DFT (r2SCAN) gives W substituting for Ge in Cu2GeTe3 (copper germanium telluride) (Cm) (1 in 5) (remark: doubtful: the average over energy may be far from the value at the Fermi level itself, and can even change the other way) an electronic density of states near the Fermi level (within about 0.4 eV) of 0.220 states/eV per atom.
DFT (r2SCAN) gives substitutional Nb in Ir (iridium) (I4/mmm) (1 in 36) an electronic density of states near the Fermi level (within about 0.4 eV) of 0.879 states/eV per atom.
DFT (r2SCAN) gives YZnSn intermetallic (P63/mmc) an electronic density of states near the Fermi level (within about 0.4 eV) of 0.174 states/eV per atom.
DFT-PBEsol predicts that Al substituting for Si in Ni6SiS2 (I4mm) (1 in 4) has an electronic density of states near the Fermi level (within about 0.4 eV) of 0.617 states/eV per atom.